{"compound": "CuS2Cl6", "space_group": "P-1", "method": "r2SCAN+rVV10 shifted to the HSE06 gap", "long-wavelength limit of the optical refractive index n∞": 2.12, "ε∞": 4.52, "RI at 589 nm": 2.73, "static electronic birefringence": 0.438, "birefringence at a wavelength of 589 nm": 1.135, "E_onset (direct absorption, α = 1/μm) [eV]": 2.15}
{"compound": "La3Rh7Zn2", "space_group": "R-3m", "method": "r2SCAN", "real permittivity ε′ at 633 nm": -4.7, "dielectric loss factor ε″ at 633 nm wavelength": 25}
{"compound": "RbKMnCl4", "space_group": "P21/m", "method": "r2SCAN+U+rVV10", "effective mass of electrons at an angle of 9° to the crystallographic c axis [mₑ]": 0.69, "electron effective mass perpendicular to that direction [mₑ]": 0.58}
{"compound": "Rb2BiNpSe4", "space_group": "P2/m", "system": "237Np Mössbauer spectrum", "method": "r2SCAN+rVV10", "neptunium isomer shift referenced to NpAl2 [mm/s]": 24}
{"compound": "BaSrNb4O12", "space_group": "P4/mmm, #123", "method": "r2SCAN with spin–orbit coupling", "magnitude of the valence-band spin splitting [meV]": 0.00, "valence-band spin-splitting strength αv [eV Å]": 0.00, "spin splitting ΔCB [meV]": 0.00, "coefficient α of the linear-in-k spin splitting in the conduction band [eV Å]": 0.00}
{"compound": "V4NiGaC2", "space_group": "P-6m2, #187", "method": "r2SCAN", "elastic tensor component C11 [GPa]": 373, "elastic tensor component C12 [GPa]": 125, "elastic tensor component C13 [GPa]": 133, "elastic tensor component C33 [GPa]": 352, "elastic tensor component C44 [GPa]": 106}
{"compound": "Ru2AuZn9", "space_group": "P4/mmm, #123", "method": "r2SCAN", "Bader volume averaged over Ru sites [Å^3]": 17.3, "Bader volume averaged over Au sites [Å^3]": 20.6, "Bader volume averaged over Zn sites [Å^3]": 12.4}
{"compound": "Sr3Pt3Zn", "space_group": "Cmcm, #63", "method": "r2SCAN", "atomic volume [Å3/atom]": 24}